Computed values

[DFT-PBEsol] IrSn₄ (100) (#125), 12.7 Å thick film: mean distance to the nearest neighbour = 2.668 Å, distance between the film's outermost nuclei = 11.87 Å, shortest distance between two atoms = 2.585 Å
[r2SCAN+rVV10] Ta₂MoCo₈Ni (#156): density of states within about 0.4 eV of the Fermi level = 1.074 states/eV per atom, spin polarisation near the Fermi level = -21.97 %, largest spin moment on one atom = 1.786 μB
[HSEsol] CuCr2O4 (Fd-3m), neutral H interstitial, 28-atom cell (remark: doubtful): net spin moment of the cell = 21 μB, largest spin moment on one atom = 2.867 μB
[hybrid DFT (HSE06)] CdInGaO₄ (#8), H substitutional on O (next to 2 Cd, 1 Ga and 1 In), site fraction 1/16 (remark: doubtful: it includes the strain energy of another functional's geometry): substitution energy = 3.54 eV
[hybrid DFT (HSE06)] Pd₅Au (#65): density of states within about 0.2 eV of the Fermi level = 1.034 states/eV per atom
[DFT-PBEsol] Bi2Ge2O7 (C2/m), (110) surface, 17.0 Å film: ionization energy = 6.24 eV
[DFT-PBEsol] PdCo₇Si₂Ge₂ (#6), neutral antisite Si on the Ge sublattice (site 1 of 2), simulation box of 24 atoms: density of states within about 0.4 eV of the Fermi level = 0.965 states/eV per atom, spin polarisation near the Fermi level = -15.70 %, net spin moment of the cell = 5.151 μB, largest spin moment on one atom = 0.576 μB
[MS2] PoBiBr (#156), sheet, 1 ML: computed band gap = 1.44 eV